Formula, Space group, System, Method, Remark, Result
Cs4 F6 Mn1, "R3̄c, no. 167", -, r2SCAN+U, -, bulk modulus K 26 GPa
Al2 Ni1 S4, "P3̄m1, no. 164", -, DFT-HSE06, -, calculated minimum direct band gap 2.34 eV
Si1 V1, "Pnma, no. 62", -, DFT-r2SCAN, -, ΔH_f -0.45 eV per atom
Co3 Ni13, "Amm2, no. 38", -, DFT-r2SCAN, -, ΔH_f 0.03 eV per atom
Ca3 Pd1 Pt8, "R3m, no. 160", -, r2SCAN+rVV10, -, bulk modulus K 163 GPa
(131) C2 Hf1 Zr2 surface, "C2/c, no. 15", -, DFT-r2SCAN, -, vacuum work function 3.50 eV
Cd3 Na1 O4, "Cmmm, no. 65", -, DFT-r2SCAN, 100% if the elements aren't told apart, relative area of the most exposed facet family in the Wulff construction 65 %
Al4GeO8, C2/m, (20-1) surface, DFT-r2SCAN, -, surface energy γ 1.10 J m⁻²
Cd3 O8 V2, "Pmc2₁, no. 26", -, DFT-r2SCAN, -, ΔH_f -2.02 eV per atom
NiRu, P4/mmm, "(101) surface, no spin", DFT-r2SCAN, -, vacuum work function 5.13 eV
(210) FeB-type HfSi surface, -, -, RPBE, -, O adsorption energy (RPBE) -1.31 eV
Bi2 Hg1 Se4, "C2/m, no. 12", -, r2SCAN+rVV10, -, magnetization M 0.00 μ_B/atom
(131) Ge1 Si1 Zr1 surface, "Cmcm, no. 63", -, "RPA, on RPBE's structures", -, CO adsorption energy E_ads calculated within the random-phase approximation (RPA) -0.90 eV
SrNi4O8, R-3m, -, r2SCAN+U, -, lowest optical phonon frequency at Γ 93 cm^-1
(011̄5) Al2 C3 Zr5 surface, "R3̄m, no. 166", -, DFT-r2SCAN, -, surface energy γ 1.94 J m⁻²
Bi7Cu16CrO32, C2, -, r2SCAN+U, -, bulk modulus K 146 GPa